Calculated properties

a (100)-oriented SrNbO3 surface (space group Pnma) (8.5 Å thin film) was studied in HSE06, where its work function equals 2.7 eV.
a (11-20)-oriented ScCu4P2 surface (space group R-3m) (3.9 Å thin film) was studied in HSEsol, where its work function equals 4.4 eV.
Within LDA, a (001)-oriented body-centered tetragonal gallium surface (11.2 Å thin film) (remark: doubtful) is found to have a work function of 4.3 eV. In the lab, Ga (Cmce) shows a work function of 4.4 eV (polycrystal).
A slab cut parallel to the (0001) plane of Ta2WCo9 (thickness ≈ 12 Å, indexed as {111} in the underlying cubic cell, Rh substituted for the outermost Co) was studied in r2SCAN, where its work function equals 5.2 eV.
a (001)-oriented ZrTa5Ru6 surface (space group P2/m) (20.4 Å thin film) was studied in HSE06, where its work function equals 4.8 eV.
a (100)-oriented Zr2Ni2In surface (space group Cmmm) (7.8 Å thin film) was studied in BEEF-vdW, where its work function equals 4.1 eV.
Within PBEsol, a (0001)-oriented Mg6Ir2Ag surface (space group P-3m1) (8.5 Å thin film) is found to have a work function of 3.3 eV.
The (001) surface of Pt3Cu4 (space group C2/m) (12.2 Å film) was studied in r2SCAN, where its work function equals 4.8 eV.
a (100)-oriented CoPt2Cu surface (space group I4/mmm) (5.7 Å thin film) was studied in v2-sregTM, where its work function equals 5.2 eV.
a (10-11)-oriented Ca4Pt2Pd surface (space group R-3m) (8.3 Å thin film) was studied in HSE06, where its work function equals 2.5 eV.
The (101) surface of Y8Al (space group I4/mmm) (8.7 Å film) was studied in HSE06, where its work function equals 2.9 eV.
Within r2SCAN, a (11-20)-oriented SrRhAs surface (space group P63/mmc) (8.3 Å thin film) is found to have a work function of 3.4 eV.
A slab cut parallel to the (100) plane of BaAgCuSb2 (approximately 7 Å thick, indexed in the unit cell of the ordered structure) was studied in HISS, where its work function equals 4.2 eV.
A (100) film of CaZn2AlSi (about 12 Å thick ({100} on the underlying tetragonal axes), with Li for the outermost Ca) was studied in HSE06, where its work function equals 4.3 eV.
Within r2SCAN, a (110)-oriented PtSi2 surface (space group Pnnm) (12.3 Å thin film) is found to have a work function of 4.6 eV.
A slab cut parallel to the (100) plane of CaScTaIr2 (thickness ≈ 9 Å, Ru substituted for the outermost Ir) was studied in HSE06, where its work function equals 3.7 eV.
A 2D sheet of VTe3 (space group P21/m) (1-layer slab) was studied in optPBE-vdW, where its work function equals 4.9 eV.
Within r2SCAN, a (10-10)-oriented Sc3Rh4Zn surface (space group R-3m) (3.8 Å thin film) is found to have a work function of 3.8 eV.
A 2D sheet of MgSn3O4 (space group I4mm) (number of layers: 2) was studied in r2SCAN (remark: doubtful), where its work function equals 2.3 eV.
a (110)-oriented RhAg3Zn4 surface (space group P4/mmm) (4.3 Å thin film) was studied in HSE06, where its work function equals 4.3 eV.
a (001)-oriented Nb3Ru surface (space group Cmcm) (6.8 Å thin film) was studied in r2SCAN, where its work function equals 4.4 eV.
Within r2SCAN, a slab cut parallel to the (110) plane of Sr3Pd2Ge4 (approximately 8 Å thick, indexed in the unit cell of the ordered structure) is found to have a work function of 3.4 eV.
Within r2SCAN, a (100)-oriented WTi3C4 surface (space group I4/mmm) (4.3 Å thin film) is found to have a work function of 3.5 eV.
a (001)-oriented scheelite europium orthovanadate surface (8.5 Å thin film) was studied in PBEsol, where its work function equals 6.8 eV.